{"compound": "reaction MoH2Cp2* → MoH2(Cp)* + (Cp)* on Mo(110) precovered with 1.1 (Cp) per nm²", "system": "slab cell with a surface area of 1.75 nm²", "method": "harmonic transition-state theory on r2SCAN+rVV10//rev-vdW-DF2", "remark": "the same calculation in rev-vdW-DF2 missed its lab check on clean surfaces' barriers; the barrier may be far too high, as the path may not begin at the reactant's lowest pose; may be too fast, as any rise to the separated fragments isn't counted", "log10 of the reactive uptake coefficient at 300 °C, excluding site blocking by the layer": 0.0}
{"compound": "reaction N2H4* → 2 NH2* on Ru(0001) precovered with 1.3 PhEt per nm²", "system": "1.59 nm² cell, PhEt: ethylbenzene", "method": "harmonic transition-state theory on r2SCAN+rVV10//rev-vdW-DF2", "remark": "the same calculation in rev-vdW-DF2 missed its lab check on clean surfaces' barriers; any barrier to entering the layer is left out", "log10 of the reactive uptake coefficient at 300 °C, excluding site blocking by the layer": 0.0}